First-principles data

Within DFT (r2SCAN), ZrLiGe in #129 is found to have an enthalpy of formation of -0.67 eV per atom.
Within DFT (r2SCAN), Ni2In-type Rb2S in #194 is found to have an enthalpy of formation of -1.16 eV per atom. When Rb2S (Fm-3m) is measured, the formation enthalpy is -361 kJ/mol (298 K).
HgCuSe2 in #122 was studied in DFT (r2SCAN), where its enthalpy of formation equals -0.20 eV per atom.
VLi2F5 in #15 was studied in hybrid DFT (HSE06), where its enthalpy of formation equals -3.24 eV per atom.
CuAu-I ordered GaInAs2 was studied in r2SCAN+rVV10, where its enthalpy of formation equals -0.38 eV per atom.
Ta2FeS6 in #8 was studied in DFT (r2SCAN), where its enthalpy of formation equals -0.94 eV per atom.
Within hybrid DFT (HSE06), InAgBa2P2F2 in #115 is found to have an enthalpy of formation of -1.91 eV per atom.
Within DFT (r2SCAN), AlPd2Y in #225 is found to have an enthalpy of formation of -0.86 eV per atom.